Task: estimate the r2SCAN result for BaMg₁₂Au₆ (#166).
Answer: resistivity times mean free path along worst axis 19.3 ×10⁻¹⁶ Ω m²

Task: estimate the r2SCAN result for Y8C3NS4 (R-3m).
Answer: resistivity times mean free path along worst axis 38.6 ×10⁻¹⁶ Ω m²

Q: What does r2SCAN give for La₂NiB₁₀ (#55)?
A: The resistivity times mean free path along worst axis is 33.2 ×10⁻¹⁶ Ω m².

Task: estimate the r2SCAN result for Ca₂PdPt₃Ga₄ (#115).
Answer: resistivity times mean free path along worst axis 25.9 ×10⁻¹⁶ Ω m²

Q: What does r2SCAN+rVV10 give for SrAs3 (C2/m)?
A: The resistivity times mean free path along worst axis is 670 ×10⁻¹⁶ Ω m².

Task: estimate the r2SCAN result for SrGaN (#129).
Answer: resistivity times mean free path along worst axis 64.4 ×10⁻¹⁶ Ω m²

Task: estimate the r2SCAN result for Ta2Zn3Al (P63/mmc).
Answer: resistivity times mean free path along worst axis 23.8 ×10⁻¹⁶ Ω m²

Q: What does r2SCAN give for Sc₅RhZn₄ (#123)?
A: The resistivity times mean free path along worst axis is 13.2 ×10⁻¹⁶ Ω m².

Q: What does r2SCAN give for Sc6Co5Zn (Immm)?
A: The resistivity times mean free path along worst axis is 18.5 ×10⁻¹⁶ Ω m² and the spin polarisation of current is 76 %.

Task: estimate the r2SCAN result for Cu₂Au₄ZnIn (#166).
Answer: resistivity times mean free path along worst axis 11.8 ×10⁻¹⁶ Ω m²

Task: estimate the r2SCAN result for TiNbMnCo (P4mm).
Answer: resistivity times mean free path along worst axis 12.3 ×10⁻¹⁶ Ω m² and spin polarisation of current 19 %

Task: estimate the r2SCAN result for V₁₂AlSn₂Sb (#47).
Answer: resistivity times mean free path along worst axis 22.6 ×10⁻¹⁶ Ω m²

Task: estimate the r2SCAN result for LaPt₂Al (#62).
Answer: resistivity times mean free path along worst axis 24.9 ×10⁻¹⁶ Ω m²

Q: What does r2SCAN give for Sc₆CoRh₂ (#69)?
A: The resistivity times mean free path along worst axis is 25.2 ×10⁻¹⁶ Ω m² and the spin polarisation of current is 67 %.

Q: What does r2SCAN give for Nb₂RuGa₃ (#194)?
A: The resistivity times mean free path along worst axis is 16.2 ×10⁻¹⁶ Ω m².

Task: estimate the r2SCAN result for Ca₂Cu₃AuAs₄ (#115).
Answer: resistivity times mean free path along worst axis 53.6 ×10⁻¹⁶ Ω m²